compound  system  theory  remark  non-dissociative adsorption energy (negative if bound) [eV]
amorphous HfO2 with 6.7 OH per nm²  tetrakis(dimethylamido)hafnium adsorbed on a full inhibitor layer of trimethoxy(phenyl)silane (bound by SiPh(OMe)3 + H* → SiC8H11O2* + CH4O; 2.5 per nm²), 1.19 nm² cell  optB88-vdW//r2SCAN+rVV10  not checked against measurements; one patch of a glass that a learned potential made  -1.10
amorphous SiO2 with 4.1 OH per nm²  HfI4 adsorbed on a full inhibitor layer of butylphosphonic acid (bound by BuPO3H2 + OH* → PC4H10O3* + H2O; 3.4 per nm²), less one molecule per cell,, 1.45 nm² cell  r2SCAN+rVV10  not checked against measurements; one patch of a glass that a learned potential made; the slab has a lower form  -2.17
amorphous Al2O3 with 7.2 OH/nm²  chlorotrimethylsilane adsorbed, 1.11 nm² supercell  rev-vdW-DF2//r2SCAN+rVV10  not checked against measurements; one patch of a glass that a learned potential made; the slab has a lower form  -0.66
bare NiAl(110)  HfCl4 adsorbed on a full inhibitor layer of aniline (bound by aniline → C6H6N* + ½ H2; 4.3 per nm²), less one molecule per cell,, 0.92 nm² cell  rev-vdW-DF2//r2SCAN+rVV10  not checked against measurements  -0.53
bare Mo(110)  MoCl5 adsorbed on a full inhibitor layer of butanal (bound by butanal → C4H7O* + ½ H2; 5.9 per nm²), less one molecule per cell,, 1.54 nm² cell  optB88-vdW//r2SCAN+rVV10  not checked against measurements; the adsorbed precursor is ionized, so this holds only at about one per cell  -1.67
clean TiN(100)  1-octanethiol adsorbed, 1.78 nm² supercell  rev-vdW-DF2//r2SCAN+rVV10  not checked against measurements  -1.31
hydroxylated monoclinic ZrO2(-111), with 4.5 bridging OH per nm²  tricarbonyl(trimethylenemethane)ruthenium adsorbed on a full inhibitor layer of acetylacetone (enol) (bound by Hacac + OH* → C5H7O2* + H2O; 3.0 per nm²), 1.33 nm² cell  HSE06-D3(BJ)//r2SCAN+rVV10  not checked against measurements  -0.50
clean W(110)  H2O adsorbed on a full inhibitor layer of benzaldehyde (bound by benzaldehyde → C7H5O* + ½ H2; 2.0 per nm²), 1.48 nm² supercell  optB88-vdW//r2SCAN+rVV10  r2SCAN+rVV10 missed its lab check on layers' densities and losses; includes a rearrangement of the surface  -0.33
AlN(0001), with NH2 on three in four of the top Al atoms and NH3 on the rest  dichlorobis(cyclopentadienyl)hafnium adsorbed, 1.00 nm² cell  rev-vdW-DF2//r2SCAN+rVV10  not checked against measurements; the polar slab has an unscreened field  -0.64
bare Co(0001)  HfCl4 adsorbed on a full inhibitor layer of (dimethylamino)trimethylsilane (bound by SiMe3(NMe2) → SiC5H14N* + ½ H2; 2.0 per nm²), 1.47 nm² cell  rev-vdW-DF2//r2SCAN+rVV10  not checked against measurements; it binds more strongly between the inhibitors  -0.55
clean Ru(0001)  tetrakis(dimethylamido)hafnium adsorbed on a full inhibitor layer of diethyl sulfide (bound by Et2S → C2H5S* + C2H5*; 2.5 per nm²), less one molecule per cell,, 1.57 nm² supercell  r2SCAN+rVV10  not checked against measurements  -1.27
a-Si3N4 with 4.3 NH2/nm² and 4.3 NH/nm²  dicarbonyl(cyclopentadienyl)(ethyl)ruthenium adsorbed on a full inhibitor layer of acetic acid (bound by AcOH + NH2* → C2H3O2* + NH3; 4.3 per nm²), less one molecule per cell,, 1.16 nm² supercell  HSE06-D3(BJ)//r2SCAN+rVV10  not checked against measurements; one patch of a glass that a learned potential made; the slab has a lower form  -0.86
a-Si2N2O with mixed termination (1.7 NH2 + 3.4 OH + 3.4 NH per nm²)  aniline adsorbed, 1.18 nm² supercell  r2SCAN+rVV10  not checked against measurements; one patch of a glass that a learned potential made; the slab has a lower form  -0.84
clean NiSi(010) facet (space group No. 62 in the Pnma setting, shortest lattice vector b)  MoCl5 adsorbed, 1.13 nm² supercell  rev-vdW-DF2//r2SCAN+rVV10  not checked against measurements; the slab has a lower form  -3.83
amorphous MoO3 with 4.1 OH per nm² (a model of molybdenum's native oxide)  (cyclopentadienyl)tris(dimethylamido)hafnium adsorbed, 1.46 nm² cell  r2SCAN+rVV10  not checked against measurements; an electron probably moves on adsorption; one patch of a glass that a learned potential made  -1.52
amorphous Ta2O5 with 4.7 OH/nm²  tricarbonyl(trimethylenemethane)ruthenium adsorbed on a full inhibitor layer of ethanol (bound by EtOH + OH* → C2H5O* + H2O; 4.7 per nm²), less one molecule per cell,, 1.27 nm² supercell  ωB97M-V//r2SCAN+rVV10  not checked against measurements; one patch of a glass that a learned potential made; the slab has a lower form  -0.72